With r²SCAN, we obtain for the (100) surface of Al2O3 [Pbcn] (10.6 Å film) a VBM depth below vacuum of 6.41 eV.
Calculations on a S dopant on a Te site in α-germanium(II) telluride [R3m, No. 160] (1 in 16) with PBEsol yield a cell length a of 4.135 Å, a unit-cell parameter c of 10.44 Å, an average of the 6 shortest interatomic distances from the doping site of 2.878 Å and a relative change in volume per atom of -1.113 %.
With PBE+D3(BJ), we obtain for a two-dimensional crystal of ordered PtSe1.5Te0.5 [P3m1, No. 156] (1 layer) a mean nearest-neighbor separation of 2.563 Å, a separation of the outermost nuclei along the surface normal of 7.701 Å and a cell length a of 3.817 Å.
With PBEsol, we obtain for the (0 1 0) facet of PdNiGe2 [P2_1/m, No. 11] (3.5 Å film) a mean nearest-neighbor separation of 2.399 Å, a distance between the top and bottom atomic planes of the slab of 2.675 Å and a separation of the closest pair of atoms of 2.361 Å.